Computed values

r²SCAN on HSE06 geometries gives a substitutional vanadium impurity at the Zn site in wurtzite zinc oxide [P6₃mc, #186] (charge +1, spin 1, about C3v symmetry, nucleus: V with 4 O at 1.91 to 1.92 Å, part of the defect and with the most spin) (remark: not checked against measurements) a ⁵¹V nuclear quadrupole coupling constant (NQCC) of -0.10 MHz.

PBEsol on HSE06 geometries predicts that vanadium (V, which isn't a vacancy) on Ti's site in rutile TiO2 [P42/mnm] (charge 0, spin 1/2, about C2v symmetry, nucleus: V with 6 O at 1.73 to 2.16 Å, part of the defect and with the most spin) (remark: not checked against measurements; its structure isn't quite that of the measured centre) has a ⁵¹V nuclear quadrupole coupling constant (NQCC) of -5.10 MHz.

DFT-HSE06 predicts that a substitutional vanadium impurity at the Zr site in monoclinic zirconia (charge +2, spin 1/2, about C1 symmetry, nucleus: V with 6 O at 1.71 to 2.35 Å, part of the defect, 2.86 Å from the atom with the most spin) (remark: not checked against measurements; a lower, rearranged state exists) has a ⁵¹V nuclear quadrupole coupling constant (NQCC) of -4.37 MHz and a ηQ of 0.44.

DFT-HSE06 gives a substitutional vanadium impurity at the La site in hexagonal lanthanum oxide (charge +1, spin 1/2, about Cs symmetry, nucleus: V with 4 O at 1.77 to 1.86 Å, part of the defect and with the most spin) (remark: not checked against measurements) a ⁵¹V nuclear quadrupole coupling constant (NQCC) of 7.65 MHz and a ηQ of 0.36.

r²SCAN on HSE06 geometries predicts that Cl on C's site next to vanadium (V, which isn't a vacancy) on Si's site in 4H-SiC [P63mc] (4H polytype, charge -1, spin 3/2, on the hexagonal site of C and the hexagonal site of Si, about Cs symmetry, nucleus: V with 3 C at 1.99 to 2.00 Å and 1 Cl at 2.34 Å, part of the defect and with the most spin) (remark: not checked against measurements) has a ⁵¹V nuclear quadrupole coupling constant (NQCC) of 0.39 MHz.